A Zn-on-Cu substitution (Zn_{Cu}) in RbCu4Se3 (P4/mmm) (1 out of 16) was studied in PBEsol, where its N(E) within ~0.4 eV of E_F equals 0.375 states/eV per atom. Within r²SCAN, a Pd-on-Ni substitution (Pd_{Ni}) in Fe2IrCo2NiGa2 (P-4m2) (1 out of 4) is found to have a N(E) within ~0.4 eV of E_F of 0.433 states/eV per atom, a spin polarization near E_F of -27.22 % and a maximum spin magnetic moment on a single atom of 3.138 Bohr magnetons.